Simulation summary

LiPd6Ge (space group Fm-3m) by r2SCAN → density 10.28 g/cm³, energy above competing phases 67 meV/atom, cohesive energy 4.08 eV/atom, states at Fermi level 0.86 per eV per atom